{"compound": "In4GaP2As3", "space_group": "Imm2", "system": "+2% biaxial strain in the (100) plane", "method": "MACE-MPA-0 (machine-learned potential)", "E(ε) − E(0) [meV atom⁻¹]": 7.275, "⟨σ∥⟩ (tension positive) [GPa]": 2.101}
{"compound": "orthorhombic strontium hafnate", "space_group": "Pnma", "system": "+2.4% (001) biaxial strain", "method": "DFT (PBEsol)", "remark": "doubtful", "E(ε) − E(0) [meV atom⁻¹]": 13.30}
{"compound": "ordered In₀.₇₅Ga₀.₂₅N", "space_group": "P4̄3m", "system": "+0.75% (001) biaxial strain", "method": "GFN1-xTB (tight binding)", "E(ε) − E(0) [meV atom⁻¹]": 0.602, "⟨σ∥⟩ (tension positive) [GPa]": 0.801}
{"compound": "Sr₄As₂O", "space_group": "I4/mmm", "system": "+1.5% uniaxial deformation along [110]", "method": "revPBE", "E(ε) − E(0) [meV atom⁻¹]": 1.491, "uniaxial stress (tension positive) [GPa]": 1.104}
{"compound": "TiSnS₄", "space_group": "Imma", "system": "-0.5% uniaxial deformation along [010]", "method": "DFT (LDA)", "E(ε) − E(0) [meV atom⁻¹]": 0.096, "uniaxial stress (tension positive) [GPa]": -0.319}
{"compound": "Cd3Se3O10", "space_group": "P21", "system": "-1.5% biaxial strain in the (010) plane", "method": "DFT (PBEsol)", "E(ε) − E(0) [meV atom⁻¹]": 2.095, "⟨σ∥⟩ (tension positive) [GPa]": -1.347}
{"compound": "cubic ceria", "system": "-1% (111) biaxial strain", "method": "DFT (PBEsol)", "E(ε) − E(0) [meV atom⁻¹]": 2.375, "⟨σ∥⟩ (tension positive) [GPa]": -2.700}
{"compound": "Fe₇Ni", "space_group": "C2/m", "system": "+2% (001) biaxial strain", "method": "EAM (force field)", "E(ε) − E(0) [meV atom⁻¹]": 11.63, "⟨σ∥⟩ (tension positive) [GPa]": 7.722}
{"compound": "SnSi₅Ge₆", "space_group": "P3m1", "system": "+3% (0001) biaxial strain, out-of-plane dimension fixed", "method": "DFT (r2SCAN)", "E(ε) − E(0) [meV atom⁻¹]": 23.64, "⟨σ∥⟩ (tension positive) [GPa]": 5.235}
{"compound": "BaTiO3", "space_group": "Amm2", "system": "+3% uniaxial strain along [010]", "method": "AM05", "E(ε) − E(0) [meV atom⁻¹]": 6.413, "uniaxial stress (tension positive) [GPa]": 4.964}
{"compound": "Co5Pd", "space_group": "P-3m1", "system": "-0.8% uniaxial strain along [1-100]", "method": "EAM (force field)", "E(ε) − E(0) [meV atom⁻¹]": 0.352, "uniaxial stress (tension positive) [GPa]": -1.181}
{"compound": "AlNO₄", "space_group": "P3₁21", "system": "+4.5% shear deformation between [0001] and [11̄00]", "method": "DFT (r2SCAN)", "E(ε) − E(0) [meV atom⁻¹]": 2.996, "σ_shear [GPa]": 2.135}
{"compound": "Ga₂Al₄As₃Sb₃", "space_group": "Cm", "system": "+1.5% (100) biaxial strain, out-of-plane dimension fixed", "method": "PET-OMAD-S (machine-learned potential)", "E(ε) − E(0) [meV atom⁻¹]": 4.406, "⟨σ∥⟩ (tension positive) [GPa]": 1.777}
{"compound": "ordered In₀.₂Al₀.₈P", "space_group": "R3m", "system": "-1% uniaxial deformation along [0001]", "method": "GFN1-xTB (tight binding)", "E(ε) − E(0) [meV atom⁻¹]": 0.794, "uniaxial stress (tension positive) [GPa]": -1.126}
{"compound": "ordered Sn₀.₅Ge₀.₅O₂", "space_group": "Cmmm", "system": "-0.5% (001) biaxial strain", "method": "rigid-ion Morse (force field)", "E(ε) − E(0) [meV atom⁻¹]": 0.800, "⟨σ∥⟩ (tension positive) [GPa]": -2.425}
{"compound": "ordered Sn₀.₅Ge₀.₂₅Si₀.₂₅", "space_group": "Pmm2", "system": "+3% (001) biaxial strain, out-of-plane dimension fixed", "method": "GFN1-xTB (tight binding)", "E(ε) − E(0) [meV atom⁻¹]": 22.05, "⟨σ∥⟩ (tension positive) [GPa]": 3.971}
{"compound": "ordered Hf₀.₅Zr₀.₅GeO₄", "space_group": "P2", "system": "-0.5% (100) biaxial strain", "method": "DFT (r2SCAN)", "E(ε) − E(0) [meV atom⁻¹]": 0.519, "⟨σ∥⟩ (tension positive) [GPa]": -1.157}
{"compound": "ordered Sn₀.₂₅Si₀.₂₅Ge₀.₅", "space_group": "I4̄2d", "system": "+3% (001) biaxial strain, out-of-plane dimension fixed", "method": "DFT (PBEsol)", "E(ε) − E(0) [meV atom⁻¹]": 18.58, "⟨σ∥⟩ (tension positive) [GPa]": 3.886}
{"compound": "brownmillerite barium indate", "system": "-2.25% uniaxial deformation along [100]", "method": "PET-MAD-S 1.6 (machine-learned potential)", "E(ε) − E(0) [meV atom⁻¹]": 2.509, "uniaxial stress (tension positive) [GPa]": -2.046}
{"compound": "Pb2SnTiO6", "space_group": "R3m", "system": "-0.8% uniaxial strain along [0001]", "method": "PET-OMat-S (machine-learned potential)", "E(ε) − E(0) [meV atom⁻¹]": 0.478, "uniaxial stress (tension positive) [GPa]": -1.404}
{"compound": "BaCdAs2O7", "space_group": "P-1", "system": "+1.5% biaxial strain in the (001) plane", "method": "CHGNet 0.3.0 (machine-learned potential)", "E(ε) − E(0) [meV atom⁻¹]": 1.634, "⟨σ∥⟩ (tension positive) [GPa]": 1.054}
{"compound": "lutetium tantalate", "space_group": "P2/c", "system": "+3% (001) biaxial strain, out-of-plane dimension fixed", "method": "PET-OMAD-S (machine-learned potential)", "E(ε) − E(0) [meV atom⁻¹]": 17.57, "⟨σ∥⟩ (tension positive) [GPa]": 6.678}
{"compound": "monoclinic LiYO2", "space_group": "P21/c", "system": "-3.6% uniaxial strain along [010], other dimensions held", "method": "DFT (PBEsol)", "E(ε) − E(0) [meV atom⁻¹]": 10.98, "uniaxial stress (tension positive) [GPa]": -7.541}
{"compound": "4H-silicon carbide", "space_group": "P6₃mc", "system": "+1.2% shear deformation between [112̄0] and [11̄00]", "method": "DFT (PBEsol)", "E(ε) − E(0) [meV atom⁻¹]": 0.891, "σ_shear [GPa]": 2.294}